DFT results

According to r²SCAN, an O atom (bonded to 1 In, 1 Ga and 2 Zn; 3.53 Å from the defect) at interstitial H (charge +1; as a hydroxyl; nearest metals Ga at 2.5 Å, In at 2.6 Å, Ga at 2.7 Å, In at 2.9 Å and Ga at 2.9 Å) in amorphous In-Ga-Zn oxide (In:Ga:Zn = 2:3:1) (remark: such values missed their lab check; a learned potential made the glass) has an oxygen-17 quadrupolar coupling C_Q of 2.12 MHz and an EFG asymmetry parameter η of 0.45.

At the r²SCAN level, a nearest-neighbor Si_C–F_i pair in 4H-carborundum in P63mc (C k-site, spin moment 1 μB at q = +2, 0 μB at q = +1, not the ground-state structure at q = +2 but a metastable one) (remark: one charge is never the lowest (negative U); one charge would lose its carrier to a band; such barriers missed their lab check, and real ones can be far lower) shows a classical hole capture barrier at charge +1 from the configuration coordinate diagram of 0.17 eV and a Marcus-theory energy barrier to hole capture, initial charge +1 of 0.16 eV.

At the HSE level, a nearest-neighbor S_O–Zr_Hf pair in monoclinic hafnium(IV) oxide in P21/c (charge +1, spin 1/2, on the O site with 3 Hf at a mean 2.08 Å, about C1 symmetry, nucleus: Zr with 6 O at 2.04 to 2.23 Å and 1 S at 2.89 Å, part of the defect, 2.89 Å from the atom with the most spin) (remark: this charge is never the stable one; the isotropic part is numerically unsure by about 3 MHz; the isotropic part lacks core polarization) shows an isotropic hyperfine parameter a for zirconium-91 of -4.06 MHz.

According to r2SCAN+rVV10, the band of the O-H stretch of OH bonded to Si (2 modes per cell) at the reacting site after the step O-Hf(C5H5)2Cl* + H2O → O-Hf(C5H5)2(OH)* + HCl (earlier: HfCp2Cl2 binds at O-H and loses Cl as HCl) on α-cristobalite SiO2(101) with 4.9 single silanols per nm² (1.6 nm² cell) (remark: the product may have lower forms) has an average bond length for the stretching mode of 0.962 Å and a Cartesian interatomic force constant along the bond of 49.7 eV/Å².

At the harmonic transition-state theory on optB88-vdW//rev-vdW-DF2 level, the reaction Ni(Cp)* + H* → Ni* + CpH* on Ni/Si-terminated NiSi(010) (axes b < a < c) (remark: the same calculation in rev-vdW-DF2 missed its lab check on barriers; the surface itself rearranges; the saddle is only one stage's, and another may be higher; DFT didn't follow the whole path) shows a log10(kf/s⁻¹) at 200 °C, per site at unit coverages of 3.0, a log10(kf/s⁻¹) at 300 °C, per site at unit coverages of 4.7, a log10(kf/s⁻¹) at 400 °C, per site at unit coverages of 5.8 and a log10 of the reverse rate coefficient in s⁻¹ per surface site at 300 °C, for unit coverages of the reacting species of 3.5.

According to ωB97M-V/SMD//B3LYP-D4, the aqueous species AlCl2(H2O)–OAl(OH)2(H2O) (before the bond indicated by the dash is attacked) has a bond order (Wiberg) of the Al–O linkage to the departing fragment of 0.43, a net atomic charge of the aluminum centre from intrinsic atomic orbitals of 1.28 e, a q_IAO(leaving O) of -0.89 e, a highest occupied molecular orbital (HOMO) energy of -10.762 eV and an energy of the lowest unoccupied molecular orbital (which may be diffuse) of 0.358 eV.

According to r2SCAN+rVV10, a free-standing (101) film of 5 cation layers cut from tetragonal (P42/nmc) Hf0.5Zr0.5O2 (indexed on a 3.6 × 3.6 × 5.2 Å cell, Hf and Zr in alternate planes, with 3 NH3 taken up on each face per 45 Å² cell) (remark: not checked against measurements; it may have no barrier to the lower form; only metastable) has a magnitude of the in-plane relative cation–anion displacement in the middle of the slab of 0.038 Å and a magnitude of the relative cation–anion displacement along the surface normal in the middle of the slab of 0.004 Å.

At the r²SCAN level, an O atom (neighbours Zn at 1.86 Å (which has 3 O), In at 2.12 Å (4 O), In at 2.15 Å (6 O); 2.6 Å from the defect) at an O vacancy with one H 2.6 Å away (charge -1; as H on metal; the missing O was bonded to 3 In; the metals nearest to the vacant site are In at 1.9 Å, In at 2.2 Å, In at 2.3 Å, In at 2.9 Å and Zn at 3.2 Å) in amorphous In-Ga-Zn-O (In:Ga:Zn = 10:1:1) (remark: not checked against measurements; a learned potential made the glass; it may ionize in a larger cell; metals trap two of the electrons, and in HSE06 such forms are almost never as stable as charge +1; without the cell's charged background, about 0.2 eV higher per unit of positive charge; with the core hole its sign may differ) shows an initial-state O 1s binding energy relative to the average for oxygen in the defect-free film of -0.54 eV and an initial-state O 1s core-level binding energy shift relative to the same atom in the defect-free structure of -0.80 eV.

According to rev-vdW-DF2, a bilayer of WSSe (Se-W-S from the bottom) on WSSe (S-W-Se from the bottom) in AbA BcB stacking (at +4% biaxial strain, sites lettered from the bottom, anions in capitals) (remark: not checked against measurements) has a potential step (top vacuum minus bottom vacuum) of -55.6 mV, a rigid-layer shear mode frequency of 16.2 cm^-1, an interlayer breathing mode of rigid layers of 27.3 cm^-1, a splitting between the two highest valence bands at K of 67 meV and an interlayer electrostatic potential difference (top minus bottom, averaged over each layer's atoms) of -54.5 mV.

According to r²SCAN, an O vacancy decorated with NH near the interface of amorphous HfO2 on amorphous InGaZn4O7 (depth in a-HfO2 = 0.2 Å, relative to interface 1) (remark: one site in one model; one charge is only metastable; the glass itself may hold the carrier; the passivant doesn't stay bonded at the defect; the defect moves or rebonds away from this site; a nearby site is lower; a lower state of another sort isn't counted; includes a wider rearrangement of the stack; an unsure charge correction; the same calculation in HSE06 missed its lab check) has a (+6/+5) charge transition level above the a-InGaZn4O7 VBM of -0.11 eV.

At the HISS level, O interstitial near the amorphous ZrO2/amorphous Al2O3 interface (0.9 Å from interface 1 in a-Al2O3, coordinated by 2 Al and 1 Zr in the +2 charge state and by 3 Al in the -2 charge state) (remark: one site in one model; the defect moves or rebonds away from this site; not converged with the cell's size; its depth differs with its charge; the same calculation in HSE06 missed its lab check) shows a spacing of the (q/q−1) and (q+1/q) charge transition levels, U_eff = ε(q/q−1) − ε(q+1/q), at q = 0 of 2.43 eV and a spacing of the (q/q−1) and (q+1/q) charge transition levels, U_eff = ε(q/q−1) − ε(q+1/q), at q = -1 of -2.31 eV.

At the r2SCAN+rVV10 level, a 3-atom Bi cluster on Mo(110), with half a layer of O in threefold hollows (2×1) (lowest heaped or upright form) shows a closest Bi···Bi contact within the cluster of 2.84 Å, a shortest adsorbate–O(surface) distance of 2.40 Å, a Bader charge transfer from the cluster to the support (positive when the cluster loses electrons) of 0.50 e, a net Hirshfeld spin moment of the cluster of 0.0 μ_B and a binding energy of the cluster to the surface, relative to the free cluster in the same frozen geometry (positive if bound) of 2.23 eV.

At the r2SCAN with a full core hole level, an O atom (neighbours Ga at 1.82 Å (which has 4 O), Ga at 1.91 Å (4 O), Ga at 1.92 Å (4 O); 1.84 Å from the defect) at an O vacancy (charge +2; the missing O was bonded to 1 In and 2 Ga; nearest metals Ga at 1.9 Å, Ga at 2.2 Å, In at 2.7 Å, Ga at 3.2 Å and Zn at 3.5 Å) in a-InGaZnO4 at a low density of 5.24 g/cm³ (remark: such values missed their lab check; a learned potential made the glass) shows an O K-edge XAS onset shift vs. the same atom in the defect-free structure of -0.35 eV and an O K-edge XANES centroid shift (same atom, with defect minus without) of 0.25 eV.

At the HSE level, a F_O center in cubic yttrium sesquioxide (net magnetization 1 μB (q = 0), 0 μB (q = -1), metastable geometry for q = 0) (remark: it has rearranged away from the named sites; such values missed their lab check) shows a reorganization energy in charge state 0, from the optimized geometry of charge state -1 of 0.84 eV, a S (q = 0, from the q = -1 geometry) of 20, an effective vibrational quantum ħΩ at charge 0 along the generalized coordinate Q between charge states 0 and -1 of 34 meV, a reorganization energy in charge state -1, from the optimized geometry of charge state 0 of 0.80 eV, a S (q = -1, from the q = 0 geometry) of 19 and an effective vibrational quantum ħΩ at charge -1 along the generalized coordinate Q between charge states 0 and -1 of 34 meV.

At the r2SCAN+rVV10 level, a zero-bias junction of w-ZnO(0001) with Zr-terminated ZrN(111) on both sides (thickness 8 cation planes, NaCl-type ZrN strained to the film, monodomain) (remark: not checked against measurements; an interface reacted; a band edge is near the Fermi level in r2SCAN+rVV10, so carriers may spill into the film) shows a bulk-normalized out-of-plane polarization at the film's midplane of 99 %.

According to r2SCAN+rVV10, an O vacancy near the interface of amorphous Al2O3 on monolayer MoS2 (5.3 Å into the amorphous Al2O3 from interface 2, at a site bonded to 3 Al) (remark: one site in one model; a nearby site is lower; a lower state of another sort isn't counted; not converged with the cell's size; a lower structure may be missing; the same calculation in HSE06 missed its lab check) has a spacing of the (q/q−1) and (q+1/q) charge transition levels, U_eff = ε(q/q−1) − ε(q+1/q), at q = +1 of -1.18 eV.